Simulation summary

| Compound | Symmetry | System | Theory | Remark | Result |
|---|---|---|---|---|---|
| Pb2ZrTiO6 | R3m | Ag_Ti center | r²SCAN with HSE06 band edges | a charge may not be stable | no-phonon line energy for electron trapping by the defect in charge state -2 2.26 eV; Franck-Condon shift d_FC for capture of an electron by a center of charge -2 1.12 eV; average vibrational quantum for electron capture by a centre of charge -2 46 meV; classical energy barrier to non-radiative electron capture by the defect in charge state -2 0.29 eV; emission FWHM at 300 K for electron capture in charge state -2 0.64 eV |
| hydroxylated (001) surface of monoclinic HfO2 with 7.6 bridging OH groups per nm² | - | band of the antisymmetric Hf-O stretch of OH bonded to two Hf (3 modes per cell) at the reacting site after the step O-H* + HfCl4 → O-HfCl3* + HCl, computational cell 1.1 nm² in area | r²SCAN+rVV10 | not checked against measurements; the product may have lower forms; less sure, as it couples to atoms that were held | surface-normal component of the infrared intensity per cell 13 km/mol |
| H_i in the interfacial region of HfSiO4 on Si(001) | - | 0.6 Å into the Si from interface 1, the upper (001) face of Si against HfSiO4, bonded to 1 O at charge +1, bonded to 2 Hf at charge -1 | HISS | one site in one model; its depth differs with its charge; the same calculation in HSE06 missed its lab check | (+1/-1) charge transition level above the Si VBM 1.35 eV |
| wurtzite BeO | P63mc | Ir on Be's site | DD-RSH-CAM | spin-orbit coupling matters here, and is left out; less sure for a partly filled d or f shell; the host's gap may be too wide | (+3/+2) level relative to the valence band maximum 1.96 eV; (+3/+2) level's depth below the conduction band minimum 9.70 eV; (+2/+1) level relative to the valence band maximum 3.30 eV; (+2/+1) level's depth below the conduction band minimum 8.37 eV; (+1/0) level relative to the valence band maximum 5.17 eV; (+1/0) level's depth below the conduction band minimum 6.49 eV |